IrPtCo6Si4 (Pm), +0.5% biaxial strain in the (001) plane by DFT (PBEsol) → maximum distance from Ir to its first-shell neighbors 2.716 Å, lattice strain Δd/d_0 of the (001) planes -0.524 %
Co8Ir3Fe3 (Cmmm), +1.5% uniaxial strain along [010] by DFT (PBEsol) → maximum distance from Ir to its first-shell neighbors 2.643 Å, mean lateral strain ε_lat -0.436 %
Ga2IrO6 (Pnnm) by r2SCAN meta-GGA → maximum distance from Ir to its first-shell neighbors 1.956 Å
AlIr2Ca2 (Immm), -0.75% uniaxial strain along [001] by r2SCAN meta-GGA → maximum distance from Ir to its first-shell neighbors 2.608 Å, mean lateral strain ε_lat 0.146 %
CuIrMoW (Pmm2) by r2SCAN meta-GGA → maximum distance from Ir to its first-shell neighbors 2.839 Å
CoSb2-type IrN2, +0.5% uniaxial strain along [010] by HSE06 hybrid DFT → maximum distance from Ir to its first-shell neighbors 2.120 Å, mean lateral strain ε_lat -0.056 %
IrF4 (Fdd2), at 7.5 GPa by r2SCAN meta-GGA → maximum distance from Ir to its first-shell neighbors 1.983 Å, dilatation ΔV/V -11.33 %
Al2CuIr2MnZr2 (Fmm2), +1.5% biaxial strain in the (100) plane by r2SCAN meta-GGA → maximum distance from Ir to its first-shell neighbors 3.242 Å, lattice strain Δd/d_0 of the (100) planes -1.228 %
Ba3NiRu2Ir3As6 (F222), +1.2% biaxial strain in the (100) plane by r2SCAN meta-GGA → maximum distance from Ir to its first-shell neighbors 2.441 Å, lattice strain Δd/d_0 of the (100) planes -0.792 %
Ba2Ir3O8 (C2/m), +2.4% biaxial strain in the (001) plane by r2SCAN meta-GGA → maximum distance from Ir to its first-shell neighbors 2.118 Å, lattice strain Δd/d_0 of the (001) planes -2.416 %
Ir3Fe (Cmcm) by DFT (PBEsol) → maximum distance from Ir to its first-shell neighbors 2.743 Å
Tl5Ir2Ba (Immm), at 3 GPa by r2SCAN meta-GGA → maximum distance from Ir to its first-shell neighbors 2.885 Å, dilatation ΔV/V -4.891 %
Ir3RuO8 (Immm), -3% biaxial strain in the (100) plane by r2SCAN meta-GGA → maximum distance from Ir to its first-shell neighbors 1.993 Å, lattice strain Δd/d_0 of the (100) planes 1.916 %
IrSi (P21/c), +1.2% biaxial strain in the (001) plane by r2SCAN meta-GGA → maximum distance from Ir to its first-shell neighbors 2.739 Å, lattice strain Δd/d_0 of the (001) planes -1.337 %
Co3Ir3Mo2 (Pm), +1.5% uniaxial strain along [100] by r2SCAN meta-GGA → maximum distance from Ir to its first-shell neighbors 2.816 Å, mean lateral strain ε_lat -0.394 %
IrV5 (Cmmm), at 2 GPa by r2SCAN meta-GGA → maximum distance from Ir to its first-shell neighbors 2.603 Å, dilatation ΔV/V -0.840 %
Ir7Al3 (C2/m), -2% biaxial strain in the (010) plane by r2SCAN meta-GGA → maximum distance from Ir to its first-shell neighbors 3.038 Å, lattice strain Δd/d_0 of the (010) planes 1.837 %
RhIrV2 (Cmmm) by r2SCAN meta-GGA → maximum distance from Ir to its first-shell neighbors 2.916 Å
Ir7Nb5 (Pmm2), at 8 GPa by r2SCAN meta-GGA → maximum distance from Ir to its first-shell neighbors 2.887 Å, dilatation ΔV/V -2.624 %
Ni3Ir3Hf2 (Pmmm), +0.75% biaxial strain in the (010) plane by r2SCAN meta-GGA → maximum distance from Ir to its first-shell neighbors 2.739 Å, lattice strain Δd/d_0 of the (010) planes -0.716 %
IrMo (Pnma) by r2SCAN meta-GGA → maximum distance from Ir to its first-shell neighbors 2.816 Å
IrPt2PdSi4 (Pm), -1.6% uniaxial strain along [001] by DFT (PBEsol) → maximum distance from Ir to its first-shell neighbors 2.896 Å, mean lateral strain ε_lat 0.558 %
IrCoLa (Imma), at 20 GPa by r2SCAN meta-GGA → maximum distance from Ir to its first-shell neighbors 2.994 Å, dilatation ΔV/V -9.832 %
Al4CuIrBa2 (Amm2), -1.2% biaxial strain in the (100) plane by r2SCAN meta-GGA → maximum distance from Ir to its first-shell neighbors 2.553 Å, lattice strain Δd/d_0 of the (100) planes 0.765 %
Ni5Ir (C2/m), +0.8% uniaxial strain along [001] by DFT (PBEsol) → maximum distance from Ir to its first-shell neighbors 2.523 Å, mean lateral strain ε_lat -0.240 %
Sn2IrMg (Cmcm), -3% uniaxial strain along [001] by r2SCAN meta-GGA → maximum distance from Ir to its first-shell neighbors 2.986 Å, mean lateral strain ε_lat 1.041 %
Ir3Ag2Co2 (Cm), +1.6% biaxial strain in the (001) plane by DFT (PBEsol) → maximum distance from Ir to its first-shell neighbors 3.199 Å, lattice strain Δd/d_0 of the (001) planes -1.577 %
Ir3FeHf2 (Cmmm), +1.5% uniaxial strain along [001] by DFT (PBEsol) → maximum distance from Ir to its first-shell neighbors 2.938 Å, mean lateral strain ε_lat -0.698 %
IrW (Cmmm) by r2SCAN meta-GGA → maximum distance from Ir to its first-shell neighbors 2.779 Å